Calculated properties

formula; symmetry; system; method; remark; result
Rb2AgLuF6; Fm-3m; -; HSE06; -; calculated E_gap 4.75 eV
Ni3Pt4Cu; No. 123; at p = 5 GPa; CHGNet 0.3.0 (machine-learned potential); -; volume per atom 13.2 A^3/atom
Mg3Hg4Se2Te5; No. 160; at p = 2 GPa; HSE06; -; volume per atom 31.1 A^3/atom
PdAu3Sn6; No. 156; (0001) plane strained biaxially by -1.6%; SevenNet-0 (machine-learned potential); -; volume per atom 24.3 A^3/atom
CeAu2Si2; No. 139; -; LDA; -; total magnetic moment per atom 0.13 Bohr magnetons per atom
TiAg4Cu5; No. 156; -; PBEsol; -; volume per atom 14.2 A^3/atom
K2ZnSnSe4; No. 121; lattice parameters set to Tl2ZnSnSe4 values; PBEsol; -; calculated E_gap 1.73 eV
Nb2Ti3V4; No. 164; -; r2SCAN; -; K0 151 GPa
LaAg5Se4; C2/m; -; r2SCAN-L; -; E_form -0.61 eV atom⁻¹
MgSc2SiO6; P-6m2; -; optPBE-vdW; -; average electron effective mass 0.64 m_e
VInO3; P63/mmc; -; PBEsol; -; "mean density of states in a window of roughly ±0.2 eV centred on EF 0.880 states/eV per atom; spin polarization near EF 98.66 %; highest spin moment of any atom 1.935 μB"
Mg5S3Se2; No. 71; -; PBEsol; -; E_form -1.39 eV atom⁻¹
ZrScGa4; No. 191; -; r2SCAN; -; E_form -0.58 eV atom⁻¹
Ba3SrMg4; No. 123; -; r2SCAN-L; -; mean density of states in a window of roughly ±0.2 eV centred on EF 0.897 states/eV per atom
C2H6Zn; No. 14; at p = 6 GPa; HSE06+D3; without LO-TO splitting; top zone-centre optical mode 3188 1/cm
LiRu3C; No. 221; -; SevenNet-l3i5 (machine-learned potential); without LO-TO splitting; top zone-centre optical mode 572 1/cm
Ca4TeSF4; Cmmm; -1.2% uniaxial strain along [010]; r2SCAN; -; calculated Eg^dir 3.209 eV
FePtAl2; No. 123; -; PBEsol; -; lowest zone-centre optic mode frequency (negative when imaginary) 136.0 1/cm
TiFe3Tl2; No. 123; -; r2SCAN-L; doubtful; total magnetic moment per atom 1.01 Bohr magnetons per atom
Lu2NbVO8; No. 5; at p = 4.5 GPa; HSE06+BSE; doubtful; lowest direct exciton binding energy 0.737 eV
Ir2Pb5; No. 15; -; r2SCAN; -; ΘD (elastic) 141.8 K
MoPt2Se5Te; No. 8; +1.5% uniaxial deformation along [010]; PBE0; -; calculated Eg^dir 1.002 eV
VOCl (vanadium oxymonochloride); -; nanosheet; PBEsol; -; work function 5.20 eV
C4Br4S3; No. 2; at p = 2 GPa; LDA; -; directional harmonic mean hole mass ⟨1/mh*⟩⁻¹ 2.555 m_e